compound & symmetry & method & result \\
\hline
PdPt$_{14}$Ga & Amm2 & r²SCAN & Ga NQCC (absolute value) 5.00 MHz; highest ν$_{NQR}$(Ga) 2.70 MHz \\
NiPt$_{9}$Ga$_{2}$ & P4/mmm & r²SCAN & Ga 4p PDOS per atom integrated over occupied states 2.1; centroid of the occupied Ga 4p PDOS (E$_{F}$ = 0) -5.07 eV \\
Ca$_{3}$Ag$_{2}$Al & P4/mmm & r²SCAN & minimum Ca–Ag interatomic distance 3.17 Å; minimum Ca–Al interatomic distance 3.25 Å \\
K2PbBe2F8 & R-3m & GW (G₀W₀@r2SCAN) & calculated direct band gap 9.54 eV; quasiparticle weight at the valence band maximum 0.83; CBM quasiparticle weight Z 0.87; calculated E$_{g}$^SOC 8.75 eV; calculated minimum direct band gap with spin-orbit coupling 8.85 eV \\
C$_{10}$H$_{8}$O$_{5}$ & P-1 & r2SCAN+rVV10 & C11 19.5 GPa; C12 6.8 GPa; C13 11.1 GPa; C22 78.9 GPa; C23 10.8 GPa; C33 28.1 GPa \\
SrPt$_{5}$Si$_{2}$ & Immm & r²SCAN & volume-normalized absorption cross section of a small nanosphere in water (400–700 nm) 18 μm²/μm³; volume-normalized absorption cross section of a small nanosphere in water (700–1350 nm) 5.0 μm²/μm³ \\
GdIn & P4/mmm & r²SCAN & Bader volume averaged over Gd sites 21.4 Å3; Bader volume averaged over In sites 32.5 Å3 \\
Na2CaZn2S4 & C2/m & r²SCAN & calculated energy gap 2.77 eV \\
BSeF & P3m1 & r2SCAN+rVV10 & B/G ratio 1.32; P-wave velocity V$_{P}$ 4.40 km s⁻¹; shear-wave speed c$_{s}$ 2.70 km s⁻¹; mean acoustic wave velocity 2.98 km s⁻¹; Debye temperature (Θ$_{D}$) 354 K; minimum lattice thermal conductivity 0.87 W/m·K \\
Bi$_{4}$SiTe$_{7}$ & P-3m1 & r2SCAN+rVV10 & C11 75.4 GPa; C12 17.4 GPa; C13 19.2 GPa; C33 36.9 GPa; C44 21.9 GPa; C14 10.8 GPa \\
CaPd$_{3}$Al$_{5}$ & Cmcm & r²SCAN & Pd 4d PDOS per atom integrated over occupied states 9.4; centroid of the occupied Pd 4d PDOS (E$_{F}$ = 0) -4.01 eV; Al 3p PDOS per atom integrated over occupied states 2.3; centroid of the occupied Al 3p PDOS (E$_{F}$ = 0) -3.48 eV \\
KAgSeF$_{6}$ & P312 & r2SCAN+SOC & magnitude of the valence-band spin splitting 0.00 meV; conduction-band spin splitting Δ$_{c}$ 0.00 meV; spin-splitting coefficient α for conduction electrons 0.08 eV Å \\
Sr$_{2}$La$_{2}$MgMnO$_{8}$ & C2/m & r2SCAN+U & C44 83.1 GPa; C55 83.0 GPa; C66 82.6 GPa; C15 4.2 GPa; C25 8.2 GPa; C35 -0.8 GPa \\
AgRuO$_{3}$ & R-3c & r²SCAN & formation energy from the elements -0.80 eV atom⁻¹ \\
C$_{13}$H$_{11}$ClF$_{3}$NO$_{2}$ & P-1 & r2SCAN+rVV10 & average Bader charge of C 0.39 e; average Bader charge of H 0.07 e; average Bader charge of O -1.22 e; average Bader charge of N -1.27 e; average Bader charge of Cl -0.17 e; average Bader charge of F -0.68 e \\
Li$_{2}$TlAlTe$_{4}$ & I-4 & r2SCAN+rVV10 & formation energy from the elements -0.67 eV atom⁻¹ \\
sodium arsenide & Fm-3m & r²SCAN & minimum Na–As interatomic distance 3.06 Å; NN Na–Na separation 3.06 Å \\
BaScSe$_{2}$ & R-3m & r2SCAN+rVV10 & reflectivity (450 nm) 16 %; reflectivity (550 nm) 9 %; reflectivity (633 nm) 6 %; reflectivity (650 nm) 6 % \\
Bi2ZnCrO6 & Cm & r2SCAN+U & minimum Cr–O interatomic distance 1.75 Å; minimum Zn–O interatomic distance 1.91 Å; minimum Bi–O interatomic distance 2.27 Å \\
LaTaSi3 & P63/mmc & r²SCAN & La 5d PDOS per atom integrated over occupied states 2.2; centroid of the occupied La 5d PDOS (E$_{F}$ = 0) -3.46 eV; La 4f PDOS per atom integrated over occupied states 0.2; centroid of the occupied La 4f PDOS (E$_{F}$ = 0) -1.62 eV; Ta 5d PDOS per atom integrated over occupied states 4.2; centroid of the occupied Ta 5d PDOS (E$_{F}$ = 0) -2.55 eV \\
AgBiW2O8 & C2/m & r²SCAN & calculated direct band gap deformation potential ∂E$_{g}$,dir/∂ln V -1.86 eV; modulus of hydrostatic compression 71.9 GPa \\
MgZrP$_{2}$ & R-3m & r²SCAN & Zr 4d PDOS per atom integrated over occupied states 2.8; P 3p PDOS per atom integrated over occupied states 4.3; centroid of the occupied P 3p PDOS (E$_{F}$ = 0) -2.76 eV \\
ScCuZn$_{2}$ & Cmcm & r²SCAN & average Bader charge of Sc 1.55 e; average Bader charge of Cu -0.79 e; average Bader charge of Zn -0.38 e \\
HfTiGa2 & I41md & r²SCAN & V$_{zz}$(Hf) -4.47 ×10²¹ V/m²; asymmetry parameter of the electric field gradient at Hf 0.02; Hf NQCC (absolute value) 364 MHz; highest ν$_{NQR}$(Hf) 78.1 MHz; V$_{zz}$(Ti) -1.63 ×10²¹ V/m²; asymmetry parameter of the electric field gradient at Ti 0.40 \\